Computed values

At the PBEsol (partly with r²SCAN force constants) + T-matrix and Boltzmann transport level, gold incorporated on the carbon sublattice (AuC) in 3C-SiC (q = +3, without phonon-carrier scattering) (remark: the same calculation in r2SCAN missed its lab check on dopants that give free carriers; the defect's scattering is probably a little low; rough, as it's largely extrapolated to long waves; from a small supercell, whose images affect the defect strongly) shows a lattice thermal conductivity at 300 K (1e21 defects/cm³) of 34.4 W/(m K).